Gd$_3$Lu$_{13}$O$_{24}$ (C2) by r²SCAN => volume per atom 14.2 Å³/atom
C$_2$InTi$_4$Zn (P$\bar{6}$m2) by r²SCAN => volume per atom 14.4 Å³/atom
H$_4$Rb$_2$Si (P2$_1$/m) by r²SCAN => volume per atom 22.0 Å³/atom
Li4Pd3 (I4/mmm) by r²SCAN => volume per atom 13.4 Å³/atom
Li$_3$CmI$_6$ (C2) by r2SCAN+rVV10 => volume per atom 33.4 Å³/atom
Ga$_4$Rh$_3$Y$_2$Zn (P$\bar{4}$m2) by r²SCAN => volume per atom 17.7 Å³/atom
Sn$_2$TaTi$_5$ (I4/mmm) by r²SCAN => volume per atom 18.1 Å³/atom
CoNbRh (Ima2) by r²SCAN => volume per atom 14.1 Å³/atom